Simulation summary

At the optB88-vdW//r2SCAN+rVV10 level, the reaction O-H* + BuCHCH2 → O-(BuCHCH2·H)* (BuCHCH2 = 1-hexene) on methylated amorphous SiO2 (a model of SiOCH), with 2.8 Si-CH3 and 1.4 OH per nm² (1.45 nm² cell) (remark: r2SCAN+rVV10 missed its lab check on barriers; one patch of a glass that a learned potential made; the slab may have a lower form) shows an activation barrier (from the adsorbed state) of 1.75 eV and a transition-state energy (relative to the separated reactants) of 0.89 eV.

At the HSE06-D3(BJ)//r2SCAN+rVV10 level, the reaction GeH2* → GeH* + H* (decomposition of an adsorbed fragment; the group's H moves to a surface Si atom that is bonded to its site) bridging neighbouring atoms of two dimers in one row (Si and Si) on Si(001)-(2×1) with no spectator adsorbates around the reaction site (A = 2.36 nm² per surface cell) (remark: r2SCAN+rVV10 missed its lab check on barriers; a state with two lone dangling bonds may have a lower, spin-polarized form) shows an activation barrier of 0.93 eV and a reverse barrier of 0.95 eV.